DFT results

Formula, System, Theory, Remark, Result
clean (111) facet of bixbyite-structured In2O3, "Hf atom (bonded to 4 Cl, and to O of the surface) of intact adsorbed HfCl4, at a coverage of 0.56/nm²", r2SCAN on r2SCAN+rVV10 geometries, "partly dissociated, with a bond stretched by over 18%; at best metastable, as a reacted form is lower", "Bader charge of Hf (ground state) 2.39 e; Bader charge of Hf (with the core hole, counting its charge) 2.41 e; adsorbate's gain of Bader electrons with the core hole (which overstates the charge transfer) 0.31"
hydroxylated (-111) surface of monoclinic HfO2 with 2.3 terminal and 2.3 bridging OH groups per nm², "surface Hf atom (bonded to 6 O, and to F of the adsorbate; 1.6 Å below the adsorbate-free surface's top heavy atom) beside intact adsorbed SiF2, at a coverage of 0.76/nm²", r2SCAN on r2SCAN+rVV10 geometries, -, "Bader charge of Hf (ground state) 2.68 e; Bader charge of Hf (with the core hole, counting its charge) 2.81 e"